Formula; System; Functional; Remark; Result
C on Ga's site with added H near the interface of Al2O3 on cation-terminated In0.5Ga0.5As(001); 2.9 Å into the In0.5Ga0.5As from interface 1, the upper cation-terminated (001) face of In0.5Ga0.5As against Al2O3; HSE06; "one site in one model; includes a wider rearrangement of the stack; the defect moves or rebonds away from this site; not checked against measurements"; "binding energy (positive if bound) relative to a free H atom (charge 0 before and after) 3.94 eV; binding energy (positive if bound) relative to a free H atom (charge -1 before and after) 2.88 eV; binding energy (positive if bound) relative to a free H atom (Fermi level at the VBM of In0.5Ga0.5As) 3.31 eV; binding energy (positive if bound) relative to a free H atom (Fermi level at mid-gap of In0.5Ga0.5As) 3.29 eV; binding energy (positive if bound) relative to a free H atom (Fermi level at the CBM of In0.5Ga0.5As) 3.55 eV"
near-interfacial V_O defect with one H atom added, a-HfO2 on a-SiO2; 2.0 Å into the amorphous HfO2 from interface 1; r2SCAN; "one site in one model; a nearby site is lower; a lower state of another sort isn't counted; not checked against measurements"; binding energy (positive if bound) relative to a free H atom (charge +1 before and after) 3.89 eV
near-interfacial V_O defect with one H atom added, a-HfO2 on a-Al2O3; 5.0 Å into the amorphous Al2O3 from interface 1; r2SCAN; "one site in one model; not checked against measurements"; "binding energy (positive if bound) relative to a free H atom (charge 0 before and after) 2.15 eV; binding energy (positive if bound) relative to a free H atom (Fermi level at the CBM of amorphous HfO2) 2.79 eV"
near-interfacial V_O defect with one H atom added, a-La2O3 on a-SiO2; 6.0 Å into the amorphous SiO2 from interface 1; HSE06; "one site in one model; the passivant doesn't stay bonded at the defect; includes a wider rearrangement of the stack; its depth differs with its charge; not checked against measurements"; binding energy (positive if bound) relative to a free H atom (Fermi level at the VBM of amorphous La2O3) 7.04 eV
H-decorated V_O near the interface between amorphous Al2O3 and the (-201) face of β-Ga2O3; 1.4 Å into the amorphous Al2O3 from interface 1; HISS; "one site in one model; not checked against measurements"; "binding energy (positive if bound) relative to a free H atom (charge +1 before and after) 3.97 eV; binding energy (positive if bound) relative to a free H atom (Fermi level at the CBM of β-Ga2O3) 2.97 eV"
W on Ga's site with added H near the interface of amorphous SiO2 on amorphous InGaZnO4 (model 2); 6.8 Å into the amorphous InGaZnO4 from interface 1; HISS; "one site in one model; includes a wider rearrangement of the stack; an unsure charge correction; not checked against measurements"; "binding energy (positive if bound) relative to a free H atom (Fermi level at the VBM of amorphous InGaZnO4) 5.78 eV; binding energy (positive if bound) relative to a free H atom (Fermi level at mid-gap of amorphous InGaZnO4) 4.01 eV; binding energy (positive if bound) relative to a free H atom (Fermi level at the CBM of amorphous InGaZnO4) 2.23 eV"
oxygen vacancy with added hydrogen near the interface between HfO2 and (001) germanium; 0.4 Å into the amorphous HfO2 from interface 1, the upper (001) face of Ge against HfO2; HISS; "one site in one model; a nearby site is lower; a lower state of another sort isn't counted; includes a wider rearrangement of the stack; a lower structure may be missing; a broken-symmetry spin state; not checked against measurements"; binding energy (positive if bound) relative to a free H atom (charge +2 before and after) 4.06 eV
N substituting for O, with H added, near the a-Al2O3/a-InGaZnO4 interface; 2.7 Å into the amorphous Al2O3 from interface 1; r2SCAN; "one site in one model; includes a wider rearrangement of the stack; an unsure charge correction; its depth differs with its charge; the passivant doesn't stay bonded at the defect; not checked against measurements"; "binding energy (positive if bound) relative to a free H atom (charge +4 before and after) 3.08 eV; binding energy (positive if bound) relative to a free H atom (Fermi level at mid-gap of amorphous InGaZnO4) 3.93 eV"
N on Si's site with added H near the interface of pseudomorphic Si0.75Ge0.25 on Si(001); 7.9 Å into the Si0.75Ge0.25 from interface 1; HISS; "one site in one model; not checked against measurements"; "binding energy (positive if bound) relative to a free H atom (charge +1 before and after) 2.35 eV; binding energy (positive if bound) relative to a free H atom (charge -1 before and after) 2.13 eV"
N on C's site with added H near the interface of nitrided SiO2 on the polar faces of 4H-SiC; 1.4 Å into the 4H-SiC from interface 1, the Si face, (0001), of 4H-SiC against nitrided SiO2; HSE06; "one site in one model; not checked against measurements"; "binding energy (positive if bound) relative to a free H atom (charge 0 before and after) 2.33 eV; binding energy (positive if bound) relative to a free H atom (charge -1 before and after) 2.02 eV; binding energy (positive if bound) relative to a free H atom (Fermi level at the CBM of 4H-SiC) 2.07 eV"
missing O atom with added H near the SiO2/Si(001) interface (model 3); 0.3 Å into the Si from interface 1; r2SCAN; "one site in one model; not checked against measurements"; "binding energy (positive if bound) relative to a free H atom (charge 0 before and after) 1.82 eV; binding energy (positive if bound) relative to a free H atom (Fermi level at the VBM of Si) 2.39 eV; binding energy (positive if bound) relative to a free H atom (Fermi level at mid-gap of Si) 2.01 eV; binding energy (positive if bound) relative to a free H atom (Fermi level at the CBM of Si) 2.08 eV"
O dangling bond (backed by one Ge) with added H near the interface of GeO2 on Ge(001); 5.0 Å into the amorphous GeO2 from interface 2; HISS; "one site in one model; a lower structure may be missing; not checked against measurements"; "binding energy (positive if bound) relative to a free H atom (charge 0 before and after) 5.45 eV; binding energy (positive if bound) relative to a free H atom (Fermi level at the VBM of Ge) 5.45 eV; binding energy (positive if bound) relative to a free H atom (Fermi level at mid-gap of Ge) 5.20 eV; binding energy (positive if bound) relative to a free H atom (Fermi level at the CBM of Ge) 4.74 eV"
near-interfacial V_O defect with one H atom added, a-HfO2 on a-InGaZnO4; 0.8 Å into the amorphous InGaZnO4 from interface 1; r2SCAN; "one site in one model; a nearby site is lower; a lower state of another sort isn't counted; includes a wider rearrangement of the stack; a lower structure may be missing; the passivant doesn't stay bonded at the defect; not checked against measurements"; "binding energy (positive if bound) relative to a free H atom (Fermi level at the VBM of amorphous InGaZnO4) 5.09 eV; binding energy (positive if bound) relative to a free H atom (Fermi level at mid-gap of amorphous InGaZnO4) 4.33 eV; binding energy (positive if bound) relative to a free H atom (Fermi level at the CBM of amorphous InGaZnO4) 3.58 eV"
Al substituting for In, with H added, near the a-HfO2/a-In2O3 interface; 3.0 Å into the amorphous In2O3 from interface 1; HSE06; "one site in one model; its depth differs with its charge; not checked against measurements"; "binding energy (positive if bound) relative to a free H atom (Fermi level at the VBM of amorphous In2O3) 5.66 eV; binding energy (positive if bound) relative to a free H atom (Fermi level at mid-gap of amorphous In2O3) 4.64 eV"
H-decorated V_O near the interface of SiO2 on Si0.75Ge0.25(110) strained to match Si; 0.3 Å into the amorphous SiO2 from interface 1; HISS; "one site in one model; not checked against measurements"; "binding energy (positive if bound) relative to a free H atom (charge 0 before and after) 1.51 eV; binding energy (positive if bound) relative to a free H atom (Fermi level at the VBM of Si0.75Ge0.25) 2.07 eV; binding energy (positive if bound) relative to a free H atom (Fermi level at mid-gap of Si0.75Ge0.25) 1.51 eV; binding energy (positive if bound) relative to a free H atom (Fermi level at the CBM of Si0.75Ge0.25) 1.52 eV"
an O vacancy with added H near the interface of Al2O3 on 4H-SiC(0001); 0.8 Å into the amorphous Al2O3 from interface 1, the Si face, (0001), of 4H-SiC against Al2O3; r2SCAN; "one site in one model; includes a wider rearrangement of the stack; not checked against measurements"; "binding energy (positive if bound) relative to a free H atom (charge 0 before and after) 1.69 eV; binding energy (positive if bound) relative to a free H atom (charge -1 before and after) 3.91 eV; binding energy (positive if bound) relative to a free H atom (Fermi level at mid-gap of 4H-SiC) 3.26 eV; binding energy (positive if bound) relative to a free H atom (Fermi level at the CBM of 4H-SiC) 2.27 eV"
V_O–H complex near the SiO2/polar GaN interface; 1.2 Å into the amorphous SiO2 from interface 1, the Ga face, (0001), of GaN against SiO2; r2SCAN; "one site in one model; includes a wider rearrangement of the stack; not checked against measurements"; "binding energy (positive if bound) relative to a free H atom (charge +1 before and after) 3.51 eV; binding energy (positive if bound) relative to a free H atom (Fermi level at mid-gap of GaN) 2.76 eV; binding energy (positive if bound) relative to a free H atom (Fermi level at the CBM of GaN) 2.75 eV"
Si on Ga's site with added H near the interface of Al2O3 on GaN(0001); 3.5 Å into the GaN from interface 1, the Ga face, (0001), of GaN against Al2O3; r2SCAN; "one site in one model; not checked against measurements"; binding energy (positive if bound) relative to a free H atom (Fermi level at the CBM of GaN) 1.06 eV
substitutional P on the Si site with added H near the Si4O5N2/Si(001) interface; 7.7 Å into the Si from interface 1; HISS; "one site in one model; not checked against measurements"; "binding energy (positive if bound) relative to a free H atom (Fermi level at mid-gap of Si) 1.03 eV; binding energy (positive if bound) relative to a free H atom (Fermi level at the CBM of Si) 1.73 eV"